Simulation summary

- wurtzite gallium(III) nitride (#186), S(N)–Ca(Ga) pair, charge +1, spin 1/2, about Cs symmetry, nucleus: Ca with 4 N at 2.18 to 2.53 Å and 1 S at 2.53 Å, part of the defect, 2.22 Å from the atom with the most spin: PBEsol on HSE06 geometries (remark: the isotropic part lacks core polarization) A_iso(⁴³Ca) 4.19 MHz, anisotropic ⁴³Ca hyperfine constant b (A∥ = a + 2b) -6.20 MHz